Within TPSS, Mn6Hg2CN in P4/mmm is found to have a net magnetic moment μ of 1.92 μB per atom.
AlBNAs in No. 187 was studied in PET-MAD-S 1.6+D3(BJ) (machine-learned potential), where its formation energy from the elements equals -0.34 eV per atom.
Within PBEsol, Ga2AlP2Sb in P3m1 (on the lattice of Ga2AlAs2Sb) is found to have a B_0 of 49 GPa.
Within PBE+D3(BJ), P in Cmce is found to have a frequency of the lowest Γ-point optical mode (negative values denote imaginary frequencies) of 90.24 1/cm.